First-principles data

pristine Ru(0001), surface Ru atom (bonded to 9 Ru, and to 2 C of the adsorbate; 0.1 Å above the adsorbate-free surface's top heavy atom) beside intact adsorbed Mo(C6H6)2, coverage 0.99 per nm²
functional: r2SCAN+rVV10
remark: partly dissociated, with a bond stretched by over 18%; at best metastable, as a reacted form is lower
length of the shortest ruthenium–ruthenium bond: 2.63 angstrom
longest Ru–Ru bond: 2.78 angstrom
min. Ru-C bond length (C in adsorbate): 2.17 angstrom
maximum Ru–C bond distance to the adsorbate: 2.42 angstrom